According to HSEsol, a (010)-oriented slab of AlNiCa (approximately 8 Å thick, indexed in the ordered unit cell, with Pd on the outermost Ni sites) has a calculated band gap of 0.00 eV.

At the HSE06 hybrid DFT level, Au replacing Mo (AuMo) in dimolybdenum carbide (P-31m, #162) (1-in-18 replacement) (remark: doubtful: the cell isn't fully relaxed) shows a substitution energy of 2.69 eV.

At the PET-OMAD-S (machine-learned potential) level, a neutral vacancy on the Mg sublattice (VMg) (next to 2 Al and 10 Mg) in AlCuMg14 (P-6m2, #187) (48-atom supercell, referenced to the pure elements) shows a defect formation energy of 0.78 eV.

According to HSE06 hybrid DFT, Rb replacing Ba (RbBa) in Na3Ba3SbBi2 (P31m, #157) (1-in-9 replacement) has a calculated widest gap near the Fermi level of 1.132 eV and a calculated gap between filled and empty levels of 0.000 eV.